First-principles data

crystal, space group, case, method, remark, result
orthorhombic BiFeI, Pmn21, -, LAK, -, density of states within about 0.2 eV of the Fermi level 0.431 states/eV per atom; spin polarisation near the Fermi level -21.01 %; largest spin moment on one atom 2.541 μB
tetragonal Bi2PbCd, P-4m2, -, LDA, doubtful, density of states within about 0.2 eV of the Fermi level 0.338 states/eV per atom
Hf3Zr3N4, Cm, +2% uniaxial strain along [001], PBE, -, density of states within about 0.2 eV of the Fermi level 0.437 states/eV per atom
orthorhombic Co2C, Pnnm, -, LAK, -, density of states within about 0.2 eV of the Fermi level 0.878 states/eV per atom
cubic Ga3Y, Pm-3m, -, LDA, -, density of states within about 0.2 eV of the Fermi level 0.435 states/eV per atom
tetragonal TaZrSr2O6, P4/mmm, using the Sr2ZrVO6 cell parameters, PBEsol, -, density of states within about 0.2 eV of the Fermi level 0.159 states/eV per atom
orthorhombic Ta2GeSi3, Amm2, using the W2GeSi3 cell parameters, LDA (VWN), -, density of states within about 0.2 eV of the Fermi level 0.272 states/eV per atom
TaNb2CN2, P-6m2, +4.5% biaxial strain in the (0001) plane, r2SCAN, -, density of states within about 0.2 eV of the Fermi level 0.432 states/eV per atom
rhombohedral CSi3, R3m, -, PBE, -, density of states within about 0.2 eV of the Fermi level 0.183 states/eV per atom; mean Fermi velocity 6.501 10⁵ m/s
L12 Pt3Sn, Pm-3m, -, revPBE, -, density of states within about 0.2 eV of the Fermi level 0.295 states/eV per atom; mean Fermi velocity 3.093 10⁵ m/s
NbWTe4, -, "nanosheet, in-plane strain: +1%, biaxial", PBEsol, -, "density of states within about 0.2 eV of the Fermi level 0.351 states/eV per atom; energy relative to the unstrained cell 2.361 meV/atom; mean in-plane stress, positive in tension 1.143 N/m"
orthorhombic ZnPtIn, Imma, -, PBEsol, -, density of states within about 0.2 eV of the Fermi level 0.327 states/eV per atom
trigonal WNbS3Se, P3m1, -1.2% (0001) biaxial strain, PBE+D3(BJ), "doubtful: the average over energy may be far from the value at the Fermi level itself, and can even change the other way", density of states within about 0.2 eV of the Fermi level 0.443 states/eV per atom
rhombohedral AlVO3, R-3, -, PBEsol, -, density of states within about 0.2 eV of the Fermi level 0.547 states/eV per atom; spin polarisation near the Fermi level 99.65 %; largest spin moment on one atom 1.453 μB; energy relative to the R32 structure -7.28 meV/atom
tetragonal Sn2CdCa, P4/mmm, -, optB88-vdW, -, density of states within about 0.2 eV of the Fermi level 0.445 states/eV per atom
rhombohedral AlTa3ZrC5, R3m, uniaxial strain ε = -0.75% along [0001], LDA, -, "density of states within about 0.2 eV of the Fermi level 0.225 states/eV per atom; energy relative to the unstrained cell 0.896 meV/atom; uniaxial stress, positive in tension -3.500 GPa"
hexagonal WTaS4, P-6m2, +3% (0001) biaxial strain, rev-vdW-DF2, -, "density of states within about 0.2 eV of the Fermi level 0.441 states/eV per atom; energy relative to the unstrained cell 26.83 meV/atom; mean in-plane stress, positive in tension 7.355 GPa"
rhombohedral GeSb2S4, R-3m, -, r2SCAN+rVV10, -, density of states within about 0.2 eV of the Fermi level 0.350 states/eV per atom
tetragonal Ni2SiAl, P4/mmm, using the Ni2GaAl cell parameters, PBE, -, density of states within about 0.2 eV of the Fermi level 0.292 states/eV per atom; mean Fermi velocity 7.677 10⁵ m/s; largest spin moment on one atom 0.000 μB
tetragonal SnCuCaO4, I4mm, -, PBEsol, -, density of states within about 0.2 eV of the Fermi level 0.106 states/eV per atom
tetragonal Al5Ag3, P4/mmm, +2% (001) biaxial strain, PBEsol, -, "density of states within about 0.2 eV of the Fermi level 0.345 states/eV per atom; energy relative to the unstrained cell 6.910 meV/atom; mean in-plane stress, positive in tension 3.212 GPa"
tetragonal ScTiLa2O6, P4/mmm, -, PBE, -, density of states within about 0.2 eV of the Fermi level 0.404 states/eV per atom
Ag2Cl3, R-3c, -, LDA, -, density of states within about 0.2 eV of the Fermi level 0.972 states/eV per atom
Ba2TiMnSb4, I-4m2, +0.75% shear strain between [110] and [001], PBE, doubtful, density of states within about 0.2 eV of the Fermi level 0.523 states/eV per atom; spin polarisation near the Fermi level -79.73 %; largest spin moment on one atom 3.619 μB; energy relative to the unstrained cell 0.133 meV/atom; shear stress 0.186 GPa